r2SCAN run on AgBC₄N₄ (silver tetracyanoborate) (space group No. 215), uniaxial strain ∥ [001]: +1.6% finished: mean electron effective mass = 2.56 m_e
PET-OMat-S (machine-learned potential) run on Cr2In2C (space group P63/mmc) finished: elastic constant C44 = 34.81 GPa, Poisson's ratio (Hill average) = 0.287, longitudinal speed of sound in a polycrystal = 4.596 km/s, transverse speed of sound in a polycrystal = 2.514 km/s, elastic Debye temperature = 336.8 K